Simulation summary

crystal  space group  functional  result
Sn3SrS4  Pm  r2SCAN + spin-orbit coupling  r2SCAN gap with SOC 0.85 eV
BaCu2Ga  Pmmn  r²SCAN  real part of the dielectric constant at a wavelength of 633 nm -5.6; imaginary permittivity ε″ at 633 nm 15
TcH6F12  R-3  r2SCAN+rVV10  J_s 0.058 T
CuPt3Ba2Si4  P-4m2  r²SCAN  (ρλ)_max (worst transport axis) 33.0 ×10⁻¹⁶ Ω m²
C12H16BrNO3  P-1  r2SCAN+rVV10  ΔH_f -0.26 eV per atom
AuFrSe2  P4/mbm  r2SCAN+rVV10  energy above the ground-state hull 0.0 meV atom⁻¹; ρ_calc 7.30 g cm⁻³; formation enthalpy with spin-orbit coupling -0.678 eV per atom
Rh4YCaGe4  P4/mmm  r²SCAN  V_zz at the Ca nucleus -1.82 ×10²¹ V/m²; (V_xx − V_yy)/V_zz at the Ca site 0.00; Ca quadrupolar coupling magnitude 1.80 MHz; highest zero-field quadrupole resonance frequency of the Ca nuclei 0.385 MHz; V_zz at the Y nucleus -3.94 ×10²¹ V/m²; (V_xx − V_yy)/V_zz at the Y site 0.00
Li4CoFe3P4O16  Pm  HSE  size of the largest magnetic moment inside any iron atomic sphere 3.46 μB; size of the largest magnetic moment inside any cobalt atomic sphere 2.64 μB